Calculated properties

Task: estimate the hybrid DFT (HSE06) result for tetragonal ZnSnP₂(100) on a cubic ZnS(100) substrate, coincidence cell 2 (remark: not checked against measurements).
Answer: valence offset (film less substrate) 1.64 eV and conduction offset (film less substrate) -0.04 eV

Task: estimate the r2SCAN+rVV10 with HSE06 band edges result for tetragonal RuIn₃(001) on a cubic ScN(100) substrate.
Answer: valence offset (film less substrate) 0.70 eV and conduction offset (film less substrate) 0.33 eV

Task: estimate the r2SCAN+rVV10 with HSE06 band edges result for R-3c Ga2O3(01-12) on Pnma LaGaO3(110).
Answer: valence offset (film less substrate) -0.21 eV and conduction offset (film less substrate) -1.08 eV

Q: What does r2SCAN+rVV10 with HSE06 band edges give for hexagonal AlN(112̄0) on a rhombohedral CaSnO₃(0001) substrate?
A: The valence offset (film less substrate) is 1.69 eV and the conduction offset (film less substrate) is 2.53 eV.